bare InP (110) surface, reaction Zn(C2H5)2(g) → ZnC2H5* + C2H5* (dissociative adsorption; ZnC2H5 goes to the P atom and C2H5 to the In atom) at two bonded surface atoms (bare In and bare P), in-plane supercell area of 1.47 nm² by rev-vdW-DF2//r²SCAN+rVV10 (remark: r2SCAN+rVV10 missed its lab check on barriers; a lower path may exist) → activation energy from the adsorbed state 0.31 eV, transition-state energy relative to the separated reactants -0.49 eV, reverse activation barrier E_a,r 0.81 eV, overall energy barrier (largest rise from any state to a subsequent one) 0.31 eV
dried amorphous SiO2, with strained, exposed Si and 1.4 free OH per nm², reaction O-H* + Si2Cl6 → O-Si(SiCl3)Cl2* + HCl (first ligand exchange; SiCl3 = trichlorosilyl), in-plane supercell area of 1.45 nm² by HSE06-D3(BJ)//r²SCAN+rVV10 with a CCSD(T) cluster correction (remark: r2SCAN+rVV10 missed its lab check on barriers; may bind too strongly, as part of the slab is held; one patch of a glass that a learned potential made) → activation energy from the adsorbed state 1.06 eV
adsorbate-free Ge(001)-(2×1), reaction BH3(g) → BH2* + H* (dissociative adsorption; BH2 goes to the Ge atom and H to the Sn atom) at neighbouring atoms of two dimers in one row (bare Ge and bare Sn), A = 2.56 nm² per surface cell by r²SCAN+rVV10 (remark: this method missed its lab check on barriers) → activation energy from the adsorbed state 0.94 eV, transition-state energy relative to the separated reactants -0.54 eV
GaN(101̄0) with each surface Ga terminated by one F and each surface N by one H, etch step *GaF + *N + HF(g) + HF(g) → *GaF-F + *N-H + HF(g) (HF splitting its H-F bond over GaF and N, with a second HF as the proton's relay), simulation cell of 0.99 nm² by rev-vdW-DF2//r²SCAN+rVV10 (remark: not checked against measurements; a higher saddle may lie on the way; a lower path may exist; the molecule first splits at other atoms; the saddle covers only a later part of the step) → activation energy from the adsorbed state 1.97 eV, transition-state energy relative to the separated reactants 1.01 eV